Simulation summary

single adsorbed Ru atom at a B step on Ru(0001) with a triangular microfacet and an ordered Ag in every third edge site / r2SCAN+rVV10 (remark: this method missed its lab check on metal adatoms; the adatom is metastable, as it's lower once it enters or rearranges the surface; the program warned about an electronic state; functionals disagree on its spin; the slab's magnetism may be an artefact; the added element's arrangement is assumed) / adsorption energy at the step's foot, from the free atom (negative if bound): -5.819 eV
single Cu adatom at a B-type step on Cu(111) with Ta in every other edge site / r2SCAN+rVV10 (remark: this method missed its lab check on metal adatoms; the adatom is metastable, as it's lower once it enters or rearranges the surface; the added element's arrangement is assumed) / adsorption energy at the step's foot, from the free atom (negative if bound): -4.067 eV
Al adatom at a close-packed step edge on Al(100) / GGA-PBEsol (remark: the same calculation in r2SCAN+rVV10 missed its lab check on metal adatoms) / adsorption energy at the step's foot, from the free atom (negative if bound): -3.533 eV
a single Ir adatom at a B step (with a triangular microfacet), with Ti in every second site of its edge, of Ir(111) / GGA-PBEsol (remark: the same calculation in r2SCAN+rVV10 missed its lab check on metal adatoms; the adatom is metastable, as it's lower once it enters or rearranges the surface; the added element's arrangement is assumed) / adsorption energy at the step's foot, from the free atom (negative if bound): -7.439 eV
isolated Ir adatom at the A step of stepped Co(0001) (square microfacet) / RPBE (remark: the same calculation in r2SCAN+rVV10 missed its lab check on metal adatoms) / adsorption energy at the step's foot, from the free atom (negative if bound): -6.011 eV
lone Pd adatom at an A-type step edge on the Pd(111) surface / GGA-PBEsol (remark: the same calculation in r2SCAN+rVV10 missed its lab check on metal adatoms) / adsorption energy at the step's foot, from the free atom (negative if bound): -4.085 eV
single Rh adatom at a B-type step on Rh(111) with Mn in every other edge site / RPBE (remark: the same calculation in r2SCAN+rVV10 missed its lab check on metal adatoms; the adatom is metastable, as it's lower once it enters or rearranges the surface; the added element's arrangement is assumed) / adsorption energy at the step's foot, from the free atom (negative if bound): -4.421 eV
isolated Al adatom at the A step of stepped Pt(111) (square microfacet) / RPBE (remark: the same calculation in r2SCAN+rVV10 missed its lab check on metal adatoms) / adsorption energy at the step's foot, from the free atom (negative if bound): -5.427 eV
one adsorbed Au atom at a B-type step (triangular, {111}-like step face) on Au(111) / GGA-PBEsol (remark: the same calculation in r2SCAN+rVV10 missed its lab check on metal adatoms) / adsorption energy at the step's foot, from the free atom (negative if bound): -3.492 eV